Computed values

Crystal & Symmetry & Case & Functional & Remark & Emission peak if radiative (hole capture at charge 0) [eV] \\
\hline
magnesium cadmium telluride Mg$_3$CdTe$_4$ & #215 & Sc-for-Mg substitution (ScMg), atomically ordered alloy & r2SCAN+rVV10 with HSE06 band edges + a polaron self-interaction correction & such peaks were too low in GaN; this method missed its lab check on levels & 1.69 \\